First-principles data

With BEEF-vdW on rev-vdW-DF2 geometries, we obtain for an ordered monolayer of the thiol C11H22S (R-SH → RS* + ½ H2, R = undec-10-enyl) on Co(0001) (clean surface) (grafting density 5.44 molecules/nm², 2 per simulation cell) (remark: this kind of calculation missed its lab check; such changes were mostly too negative) a work function shift relative to the uncoated surface of -1.17 eV.
With r²SCAN, we obtain for a Ga atom (neighbours O at 1.82, 1.82, 1.82 and 1.95 Å; nearest metal Ga at 3.00 Å; 2.41 Å from the defect) at interstitial H (charge +1; as a hydroxyl; nearest metals Ga at 2.4 Å, Ga at 2.4 Å, Ga at 2.4 Å, Ga at 2.5 Å and Ga at 2.9 Å) in amorphous Ga-Zn oxide (Ga:Zn = 5:1) (remark: not checked against measurements; a learned potential made the glass; without the cell's charged background, about 0.2 eV higher per unit of positive charge; with the core hole its sign may differ) an initial-state Ga 1s core-level binding energy shift relative to the Ga average in the defect-free film of 0.43 eV and an initial-state Ga 1s core-level binding energy shift relative to the same atom in the defect-free structure of 0.47 eV.
Calculations on a surface Co atom (bonded to 7 Si, and to Al of the adsorbate; 0.6 Å below the adsorbate-free surface's top heavy atom) beside intact adsorbed Al(NMe2)3 on bare CoSi2(111), ending in a Si-Co-Si trilayer (coverage 0.91 per nm²) with PBEsol ΔSCF on r²SCAN+rVV10 geometries (remark: its lab check passed, but had no case like this; its calibration, in a metal, may not carry over) yield a Co 2p3/2 binding energy (referenced to the Fermi level, calibrated to one measured line) of 778.61 eV.
With RPBE//rev-vdW-DF2, we obtain for the reaction Ru(PhEt)(chd)* → Ru(chd)* + PhEt* on Ru(0001) precovered with 7.5 CO per nm² (1.59 nm² cell, PhEt: ethylbenzene, chd: 1,3-cyclohexadiene) (remark: any barrier to entering the layer is left out; DFT didn't follow the whole path; the saddle is mainly another motion than the bond's breaking) a transition-state energy referenced to the vapor-phase reactant of 3.38 eV.
With DD-RSH-CAM, we obtain for a rhodium atom occupying a lead lattice site in Pb2ZrTiO6 (R3m, rhombohedral) (site 3a, first coordination shell 9 × O, average site–O distance 2.77 Å) a ZPL (h⁺ capture at q = -1) of 2.36 eV, a reorganization energy for hole capture by the q = -1 defect of 0.81 eV, a mean phonon energy of the q → q + 1 hole-capture transition with q = -1 of 47 meV, a classical energy barrier for hole capture by multiphonon emission at charge -1 of 0.75 eV, an emission peak energy for radiative hole capture in charge state -1 of 1.55 eV and an emission linewidth at 300 K for hole capture by the -1 charge state of 0.54 eV.
With r²SCAN on HSE06 geometries, we obtain for the beryllium-zinc pair (Be_Ga–Zn_Ga) in alpha-GaN (charge -1, spin 1/2, about C1 symmetry, nucleus: N with 1 Be at 1.81 Å, 2 Ga at 1.95 to 1.96 Å and 1 Zn at 2.30 Å, with the most spin) (remark: in a test radical the isotropic part was over 25% off the all-electron value) an isotropic hyperfine parameter A_iso of ¹⁴N of 38.8 MHz and a nitrogen-14 anisotropic hyperfine parameter (A∥ − a)/2 of 28.3 MHz.
With ωB97X-D3(BJ), we obtain for the transition state of the gas-phase protolysis Ir(acac)(cod) + H2O2 → Ir(OOH)(cod) + Hacac (singlet path; Hacac: acetylacetone (enol), acac: acetylacetonate, cod: 1,5-cyclooctadiene) an imag. freq. (abs. value) of 69 cm⁻¹ and a Σq_Hirshfeld (atoms of reactant 1) of -0.10 e.
With rev-vdW-DF2, we obtain for Fe ad-cluster of 3 atoms on Si(111) with full H termination, one H to each top Si atom (lowest-energy configuration found, surface reaction allowed) (remark: the same calculation in r2SCAN+rVV10 missed its lab check; an atom lies within the surface; the lowest form lies wholly beneath the top layer; it reacts with the surface, and a lower structure may well be missing) a binding energy per atom relative to isolated adatoms (positive = bound) of 0.27 eV, a ΔE per atom relative to bulk metal of 1.43 eV and a binding energy per atom relative to free atoms (positive = bound) of 3.61 eV.